surface step RhO(hfac)* → Rh(hfac)* + O* on Rh(211), hfac: hexafluoroacetylacetonate / harmonic transition-state theory on optB88-vdW//rev-vdW-DF2 (remark: the same calculation in rev-vdW-DF2 missed its lab check on barriers) / log10(k_f/s⁻¹) at 200 °C 9.2 / log10(k_f/s⁻¹) at 300 °C 10.0 / log10(k_f/s⁻¹) at 400 °C 10.5 / log10 of the reverse reaction rate per site in s⁻¹ at unit coverages and 300 °C 9.5
SiH₃–Cl bond-breaking step SiH₃Cl* → SiH₃* + Cl* on Si-terminated CoSi₂(111) with 1.3 iPr-amd nm⁻² preadsorbed, 1.49 nm² cell, iPr-amd: N,N'-diisopropylacetamidinate / harmonic transition-state theory on optB88-vdW//rev-vdW-DF2 (remark: the same calculation in rev-vdW-DF2 missed its lab check on clean surfaces' barriers) / log10(k_f/s⁻¹) at 200 °C 2.6 / log10(k_f/s⁻¹) at 300 °C 4.3 / log10(k_f/s⁻¹) at 400 °C 5.4 / log10 of the reverse reaction rate per site in s⁻¹ at unit coverages and 300 °C -0.2 / log10 of the reactive sticking coefficient at 300 °C, neglecting site blocking by the layer -7.3
CH₃OH* → CH₃O* + H* on Ir(211) at a MeCp precoverage of 1.6 nm⁻², A = 1.82 nm² / harmonic transition-state theory on RPBE//rev-vdW-DF2 / log10(k_f/s⁻¹) at 200 °C 9.9 / log10(k_f/s⁻¹) at 300 °C 10.4 / log10(k_f/s⁻¹) at 400 °C 10.8 / log10 of the reverse reaction rate per site in s⁻¹ at unit coverages and 300 °C 3.9
the reaction Cu(P(CH3)3)(acac)* → Cu(acac)* + P(CH3)3* on Al/Cu-terminated η2-CuAl(001) (axes b < c < a), acac: acetylacetonate / harmonic transition-state theory on r2SCAN+rVV10//rev-vdW-DF2 (remark: the same calculation in rev-vdW-DF2 missed its lab check on barriers) / log10(k_f/s⁻¹) at 200 °C 4.2 / log10(k_f/s⁻¹) at 300 °C 5.6 / log10(k_f/s⁻¹) at 400 °C 6.6 / log10 of the reverse reaction rate per site in s⁻¹ at unit coverages and 300 °C 5.0 / reactive sticking coefficient at 300 °C (log10) 0.0
MoO₂I₂* dissociation to MoO₂I* + I* on Al/Mo(321) with 5.4 Al atoms/nm², A = 1.11 nm² / harmonic transition-state theory on r2SCAN+rVV10//rev-vdW-DF2 (remark: the same calculation in rev-vdW-DF2 missed its lab check on clean surfaces' barriers; it may split as it lands; may be too fast, as any rise to the separated fragments isn't counted) / log10(k_f/s⁻¹) at 200 °C 10.1 / log10(k_f/s⁻¹) at 300 °C 10.5 / log10(k_f/s⁻¹) at 400 °C 10.9
reaction Ni(cyclo[CCHCHCHCH])* → Ni* + cyclo[CCHCHCHCH]* on Ni-terminated δ-Ni2Si(100) (axes b < a < c) / harmonic transition-state theory on rev-vdW-DF2 (remark: this method missed its lab check on barriers; an adsorbate's ring lies on the surface, and has nearly left its metal; the saddle has no imaginary mode on a rigid slab) / log10(k_f/s⁻¹) at 200 °C 4.7 / log10(k_f/s⁻¹) at 300 °C 6.1 / log10(k_f/s⁻¹) at 400 °C 7.0
reaction Ru(Me-amd)2(CO)2* + O* → Ru(Me-amd)2(CO)* + CO2* on Ru(0001), Me-amd: N,N'-dimethylacetamidinate / harmonic transition-state theory on rev-vdW-DF2 (remark: this method missed its lab check on barriers; the saddle is only one stage's, and another may be higher; a lower path, on which other bonds change too, may exist; the barrier may be far too high, as the path may not begin at the reactant's lowest pose; DFT didn't follow the whole path) / base-10 logarithm of the per-site forward rate constant in s⁻¹ at 200 °C and unit coverages -10.7 / base-10 logarithm of the per-site forward rate constant in s⁻¹ at 300 °C and unit coverages -6.5 / base-10 logarithm of the per-site forward rate constant in s⁻¹ at 400 °C and unit coverages -3.5
reaction SiHCl₃* → SiCl₃* + H* on Si-terminated Mo₃Si(110) precovered with 3.7 N(CH₃)₂ per nm², A = 1.35 nm² / harmonic transition-state theory on rev-vdW-DF2 (remark: this method missed its lab check on clean surfaces' barriers; the layer rearranges into a higher form than its reference, and a lower one may exist; the search may have missed a lower arrangement of the layer; may be too fast, as any rise to the separated fragments isn't counted) / log10(k_f/s⁻¹) at 200 °C 5.7 / log10(k_f/s⁻¹) at 300 °C 6.8 / log10(k_f/s⁻¹) at 400 °C 7.5
elementary step H₂O* → OH* + H* on RuSi(110) (CsCl structure, Ru/Si termination) precovered with 13.4 O nm⁻², A = 0.97 nm² / harmonic transition-state theory on RPBE//rev-vdW-DF2 (remark: the surface itself rearranges; the layer has a lower arrangement that the search missed; the layer rearranges into a higher form than its reference, and a lower one may exist; may include a further rebuilding of the surface) / log10(k_f/s⁻¹) at 200 °C 2.1 / log10(k_f/s⁻¹) at 300 °C 4.0 / log10(k_f/s⁻¹) at 400 °C 5.3
the reaction Hf(NH3)F2* → Hf(NH3)F* + F* on Hf/N-terminated HfN(100) / harmonic transition-state theory on optB88-vdW//rev-vdW-DF2 (remark: the same calculation in rev-vdW-DF2 missed its lab check on barriers) / log10(k_f/s⁻¹) at 200 °C -1.9 / log10(k_f/s⁻¹) at 300 °C 0.4 / log10(k_f/s⁻¹) at 400 °C 2.0 / log10 of the reverse reaction rate per site in s⁻¹ at unit coverages and 300 °C 8.3
TiSi₂(131) surface step SiF₃CH₃(ad) → SiF₂CH₃(ad) + F(ad) (Strukturbericht C54, Si/Ti-terminated, cell edges a < b < c) / harmonic transition-state theory on rev-vdW-DF2 (remark: this method missed its lab check on barriers; DFT didn't follow the whole path) / log10(k_f/s⁻¹) at 200 °C 9.2 / log10(k_f/s⁻¹) at 300 °C 9.7 / log10(k_f/s⁻¹) at 400 °C 10.1 / log10 of the reverse reaction rate per site in s⁻¹ at unit coverages and 300 °C 0.8 / reactive sticking coefficient at 300 °C (log10) -0.2
the reaction Al(CH3)3* → Al(CH3)2* + CH3* on Al-terminated γ-TiAl(110) precovered with 3.7 CH3CH(CH3)O per nm², 1.37 nm² cell / harmonic transition-state theory on optB88-vdW//rev-vdW-DF2 (remark: the same calculation in rev-vdW-DF2 missed its lab check on clean surfaces' barriers; an adsorbed state may be short-lived; it may split as it lands; the layer rearranges into a higher form than its reference, and a lower one may exist; the search may have missed a lower arrangement of the layer; the barrier may be far too high, as the top wasn't joined to the reactant; no saddle, as the path falls straight to the products) / log10(k_f/s⁻¹) at 200 °C 3.8 / log10(k_f/s⁻¹) at 300 °C 4.8 / log10(k_f/s⁻¹) at 400 °C 5.5
Pt(cyclo-CH₂CH₂CHCHCH₂CHCHCH)* → Pt* + cyclo-CH₂CH₂CHCHCH₂CHCHCH* on Pt(111) / harmonic transition-state theory on RPBE//rev-vdW-DF2 (remark: the saddle has no imaginary mode on a rigid slab; the barrier may be too low, as DFT didn't follow the whole path; the barrier may be far too high, as the path may not begin at the reactant's lowest pose; DFT didn't follow the whole path) / log10(k_f/s⁻¹) at 200 °C -5.9 / log10(k_f/s⁻¹) at 300 °C -2.6 / log10(k_f/s⁻¹) at 400 °C -0.3 / log10 of the reverse reaction rate per site in s⁻¹ at unit coverages and 300 °C 5.4
the reaction Si2Cl6* → 2 SiCl3* on Si-terminated NbSi2(10-12) precovered with 13.7 F per nm², 1.53 nm² cell / harmonic transition-state theory on r2SCAN+rVV10//rev-vdW-DF2 (remark: the same calculation in rev-vdW-DF2 missed its lab check on clean surfaces' barriers; the surface itself rearranges; the barrier may be too high, as the path starts above the reactants' lowest state; the layer rearranges into a higher form than its reference, and a lower one may exist; may include a further rebuilding of the surface; no saddle, and the path may rise further; may be too fast, as any rise to the separated fragments isn't counted) / log10(k_f/s⁻¹) at 200 °C -23.4 / log10(k_f/s⁻¹) at 300 °C -16.9 / log10(k_f/s⁻¹) at 400 °C -12.4
reaction H₂O(a) + Cl(a) → HCl(a) + OH(a) on Ni/Si-terminated (010) NiSi (axis setting b < a < c) / harmonic transition-state theory on rev-vdW-DF2 (remark: this method missed its lab check on barriers) / base-10 logarithm of the per-site forward rate constant in s⁻¹ at 200 °C and unit coverages 9.5 / base-10 logarithm of the per-site forward rate constant in s⁻¹ at 300 °C and unit coverages 10.1 / base-10 logarithm of the per-site forward rate constant in s⁻¹ at 400 °C and unit coverages 10.5 / log10 of the reverse reaction rate per site in s⁻¹ at unit coverages and 300 °C 12.3
Langmuir–Hinshelwood step RuCl₄* + H* → RuCl₃* + HCl* on H-precovered (16.7 H per nm²), Al-terminated RuAl(100), A = 1.07 nm² / harmonic transition-state theory on RPBE//rev-vdW-DF2 (remark: the layer rearranges into a higher form than its reference, and a lower one may exist; it may split as it lands; the barrier may be too high, as the path starts above the reactants' lowest state; only an estimate, as no saddle converged; may be too fast, as any rise to the separated fragments isn't counted; further bonds break past the saddle) / base-10 logarithm of the per-site forward rate constant in s⁻¹ at 200 °C and unit coverages -29.9 / base-10 logarithm of the per-site forward rate constant in s⁻¹ at 300 °C and unit coverages -22.4 / base-10 logarithm of the per-site forward rate constant in s⁻¹ at 400 °C and unit coverages -17.1